First-principles data

At the r2SCAN+rVV10 level, Cs2InSn2Br7 (I4/mmm) shows a nearest neighbours (Sn–Br) of 2.87 Å, a nearest neighbours (Cs–Br) of 3.54 Å and a nearest neighbours (In–Br) of 3.89 Å.

At the r2SCAN+rVV10 level, monoclinic ordered Hg₀.₅Cd₀.₅Te (Cm, monoclinic) shows an electron density of states mass of 0.034 m_e, an effective density of conduction states at 300 K of 1.6e+17 per cm³, a distance to the next conduction band of 1.04 eV, a hole mass of 0.54 m_e, a hole density of states mass of 1.3 m_e and an effective density of valence states at 300 K of 3.7e+19 per cm³.